First-principles data

Within HSE06, a neutral Si-on-Pd antisite in CaPd2SiP (I4mm) (25-atom cell) is found to have a D(E) averaged from about 0.4 eV below to about 0.4 eV above E_F of 0.279 states/eV per atom.